one-shot HSE06 on r²SCAN+rVV10 orbitals and geometries gives a free-standing (-101) slab of monoclinic (P21/c) Hf0.5Zr0.5O2 with 8 cation layers (alternating Hf and Zr planes, 1 NH3 adsorbed per 35 Å² cell on each surface) (remark: not checked against measurements) a surface energy (mean of both faces, relative to the crystal and free NH3 at 0 K) of 0.92 J/m², an energy relative to the bulk monoclinic (P21/c) phase and free NH3 at 0 K of 251.3 meV per cation and an energy change from the bare film (per NH3 taken up, negative if favorable) of -1.082 eV.
LDA on r²SCAN+rVV10 geometries gives a free-standing (110) film of 5 cation layers cut from polar orthorhombic (Pmn21) HfO2 (indexed on a 3.4 × 5.1 × 3.8 Å cell, with 4 H2O taken up on each face per 47 Å² cell) (remark: the same calculation in r2SCAN+rVV10 missed its lab check) a surface energy (mean of both faces, relative to the crystal and free H2O at 0 K) of -0.79 J/m² and an energy change from the bare film (per H2O taken up, negative if favorable) of -1.721 eV.
one-shot HSE06 on r²SCAN+rVV10 orbitals and geometries gives a free-standing (001) slab of monoclinic (P21/c) ZrO2 with 6 cation layers (biaxially strained by -1.5%, no adsorbates) (remark: not checked against measurements) a surface energy (mean of both faces, relative to the equally strained crystal) of 1.42 J/m², an energy relative to the bulk monoclinic (P21/c) phase without strain of 398.2 meV per cation and an energy of the equally strained crystal that it was cut from relative to the bulk monoclinic (P21/c) phase without strain of 14.6 meV per cation.